Calculated properties

| Crystal | Space group | System | Theory | Result |
|---|---|---|---|---|
| Ga2S2Te | I41md, tetragonal | -2% biaxial strain in the (110) plane | DFT-PBEsol | hole mass (harmonic mean over directions) 0.457 m_e; energy relative to the unstrained cell 3.932 meV/atom; mean in-plane stress, positive in tension -1.166 GPa |
| intermetallic MnNi2Li | Fm-3m, cubic | - | WC | net magnetic moment 1.02 μB/atom |
| intermetallic Pd3Au2Ga2 | C2/m, monoclinic | - | DFT-HSE06 | formation energy -0.51 eV/atom |
| LaRuGeSi | P21/m, monoclinic | - | PBEsol+DMFT | largest lasting moment of a d shell in the paramagnet 0.035 μB; largest instantaneous moment of a d shell 1.444 μB; mass enhancement of the quasiparticles 1.049 |